| Formula | Case | Method | Remark | Result |
|---|---|---|---|---|
| NHN(a) → N₂(a) + H(a) on the Ru(101̄1) facet | - | RPBE//rev-vdW-DF2 | not checked against measurements | reaction energy (each species adsorbed separately) -0.30 eV |
| gaseous MoCp(NO) | name: (cyclopentadienyl)(nitrosyl)molybdenum | B2GP-PLYP-D3(BJ)//ωB97X-D3(BJ) | a ground state's spin is unsure | electronic energy of the singlet relative to the triplet -0.89 eV; electronic energy of the quintet relative to the triplet 0.23 eV |
| low-density a-InGaZnO₄ model with ρ = 5.53 g·cm⁻³ | Zn atom (bonded to 4 O; 3.42 Å from the defect) at an O vacancy holding one H (charge +1; as H on metal; the missing O was bonded to 3 Ga and 1 Zn; nearest metals Ga at 2.1 Å, Zn at 2.2 Å, Ga at 2.4 Å, Ga at 2.5 Å and Ga at 3.1 Å) | r2SCAN | not checked against measurements; a learned potential made the glass; the structure isn't a minimum in HSE06; without the cell's charged background, about 0.2 eV higher per unit of positive charge; with the core hole its sign may differ | initial-state Zn 1s binding-energy shift (relative to its element's mean in the defect-free film) 0.01 eV; initial-state Zn 1s binding-energy shift (relative to the same atom without the defect) -0.06 eV |
| adsorbed CH₃N(C)CH₂CH₂NCH on Al/Ni-terminated NiAl(110) | - | r2SCAN+rVV10//rev-vdW-DF2 | the same calculation in rev-vdW-DF2 missed its lab check | formation energy (against CH4(g), NH3(g) and H2(g)) 6.75 eV |
| H2O2 adsorbed on a free monolayer of WSe2 | coverage 0.66 per nm², intact | RPBE-D3//r2SCAN+rVV10 | not checked against measurements | adsorption energy (negative if bound) -0.22 eV |
| non-crystalline In-Zn oxide of metal composition In:Zn = 1:3 | O atom (bonded to 2 In and 1 Zn; 3.89 Å from the defect) at an O vacancy holding one H (charge +1; as H on metal; the missing O was bonded to 1 In and 3 Zn; nearest metals Zn at 1.9 Å, In at 2.1 Å, Zn at 2.3 Å, Zn at 2.8 Å and Zn at 3.2 Å) | HSE06 on r2SCAN geometries | such values missed their lab check; a learned potential made the glass; the sign means little, as η is near 1 | quadrupole coupling C_Q of ¹⁷O 4.08 MHz |
| gas-phase reaction AlCl2(O2CH) → AlCl2 + O2CH | - | ωB97M(2)//PBE0-D3(BJ) | not checked against measurements | bond dissociation enthalpy at 298 K 569.7 kJ/mol |
| porous OSG (SiCOH) network of composition Si₂₇C₁₈O₄₅H₅₄ with three Si atoms for every two methyl groups | one H2 molecule, at one cell's lowest site, centred 2.8 Å from the nearest atom of the undisturbed glass, closest contact H to H 2.78 Å | r2SCAN+rVV10 | not checked against measurements; the glass is a bond-switching model | solution energy (from the free gas, negative if bound) -0.09 eV; zero-point correction to the solution energy 0.04 eV |
| the reaction Al(CH3)BrCl* → AlBrCl* + CH3* on Al-terminated γ-TiAl(110) | - | harmonic transition-state theory on optB88-vdW//rev-vdW-DF2 | the same calculation in rev-vdW-DF2 missed its lab check on barriers | log10 of the forward rate constant in s⁻¹ (200 °C) 8.4; log10 of the forward rate constant in s⁻¹ (300 °C) 9.0; log10 of the forward rate constant in s⁻¹ (400 °C) 9.5; log10 of the backward rate constant in s⁻¹ (300 °C, per site at unit coverages) 10.9; log10 of the reaction probability per collision from the gas (300 °C) 0.0 |
| CCHCHCHCC(a) → CCCHCHCC(a) + H(a) on the Mo(111) facet | - | r2SCAN+rVV10//rev-vdW-DF2 | not checked against measurements | reaction energy (each species adsorbed separately) -0.60 eV |
| abstraction reaction ZrCl₄ + CH₃ → ZrCl₃ + CH₃Cl in the gas phase | - | ωB97X-D3(BJ) | - | activation entropy at 298 K and 1 bar (from separated reactants, doublet path) -116.0 J/(mol K); zero-point contribution to the activation enthalpy (from separated reactants, doublet path) 13.2 kJ/mol |
| an isolated pair of neutral Pd and Hg atoms | lowest electronic state found, spin-unrestricted | scalar-relativistic r2SCAN | - | net number of unpaired spins (1.1 Å apart) 4; net number of unpaired spins (1.3 Å apart) 0.00; net number of unpaired spins (1.4 Å apart) 0.00; net number of unpaired spins (1.5 Å apart) 0.00; net number of unpaired spins (1.6 Å apart) 0.00; net number of unpaired spins (1.8 Å apart) 0.00 |